Computed values

crystal	symmetry	case	measured	functional	E_vac − E_F [eV]
UZrSi	P4/nmm, tetragonal	(111) facet	-	DFT-r2SCAN	3.8
ThSn2	Cmcm, orthorhombic	(001) facet	-	DFT-PBE	3.7
Heusler ThAu2In	-	(100) facet	-	DFT-PBE	4.3
La3C2N2	C2/m, monoclinic	(111) facet	-	r2SCAN+rVV10	1.8
KW4P5	P6_3/mmc, hexagonal	(0001) facet	-	DFT-PBE	2.0
BaPtZn	P4/nmm, tetragonal	(001) facet	-	DFT-r2SCAN	2.0
Ca2Si3	Cmcm, orthorhombic	(131) facet	-	DFT-r2SCAN	3.7
TiVRe2	Fm-3m, cubic	(211) facet	-	r2SCAN+rVV10	4.2
ZrOs2	P63/mmc	(10-12) surface	-	DFT-PBE	4.1
CsNi2Se2	I4/mmm, tetragonal	(001) facet	-	DFT-PBE	1.2
Lu3AcIr4	P4/mmm, tetragonal	(001) facet	-	DFT-r2SCAN	1.9
ThCu2Si2	I4/mmm, tetragonal	(112) facet	-	r2SCAN+rVV10	4.4
NiAs-type ScTe	P6_3/mmc, hexagonal	(10-11) facet	-	DFT-PBE	2.8
Ca3La8N9H2	C2/m	(010) surface	-	r2SCAN+rVV10	2.2
LuRh	Pm-3m	(110) surface	-	DFT-PBE	3.8
Ba2RhIr3	R-3m, rhombohedral	(10-11) facet	-	DFT-r2SCAN	1.8
ThIr	Pm-3m, cubic	(211) facet	-	DFT-PBE	3.0
Hf2ReAu	Fm-3m	(111) surface	-	r2SCAN+rVV10	3.9
PaSi	Cmcm	(010) surface	-	DFT-r2SCAN	2.7
Cu	-	(100) facet	work function 4.6 eV (single crystal, (100) face)	DFT-r2SCAN	4.6
NiRhBi2	P-3m1, trigonal	(10-11) facet, no spin	-	DFT-r2SCAN	4.2
BaGaSn	P6_3/mmc, hexagonal	(0001) facet	-	r2SCAN+rVV10	1.9
Th5Sn4	P6_3/mcm, hexagonal	(10-10) facet	-	DFT-PBE	3.9
CaCoSi	P4/nmm	(001) surface, no spin	-	DFT-PBE	2.6
NbRh4	I4/m, tetragonal	(121) facet	-	DFT-PBE	4.8
Ba3Ir2Ga	P-31m, trigonal	(11-20) facet	-	DFT-r2SCAN	1.8
CsC6	P6_3/mmc, hexagonal	(0001) facet	-	r2SCAN+rVV10	2.2
ZrSnTe	P4/nmm	(001) surface	-	DFT-r2SCAN	4.7
ZrRhGe	Pnma, orthorhombic	(001) facet	-	r2SCAN+rVV10	4.5
Y2Ru	I4/mcm, tetragonal	(211) facet	-	DFT-PBE	2.7
LaNiSnH	Pnma, orthorhombic	(101) facet, no spin	-	r2SCAN+rVV10	4.0
Th2Co2Bi	Pmmn, orthorhombic	(001) facet, no spin	-	r2SCAN+rVV10	4.3